Simulation summary

Crystal, System, Method, Remark, "Gibbs energy of the second transition state relative to the separated reactants (Si-O forms, 25 °C) [kJ/mol]", "Gibbs energy of the third transition state relative to the separated reactants (H transfer, 25 °C) [kJ/mol]"
Si–Si bond scission by NH₂O⁻ in water for the silicon model cluster SiHF₂–SiH₃, "plus 3 explicit H2O, etchant conc. 1 M, proceeding associatively", DLPNO-CCSD(T)/CBS//B3LYP-D4 plus ωB97M-V/SMD solvation, "this method missed its lab check; in ωB97M-V/SMD it lies below a neighboring minimum, so is no barrier from that side", -9.3, -1.3